Computed values

W2MoO9 in #65 | PW91 (remark: doubtful: the gap is so narrow that the bands may be crossed or inverted) | computed direct band gap 0.905 eV